First-principles data

NaLi3C2O6 (C2/m, no. 12); PBE (remark: doubtful: it includes the strain energy of another functional's geometry); mixing enthalpy with respect to C2/m Na2CO3 and C2/m Li2CO3 28.67 meV/atom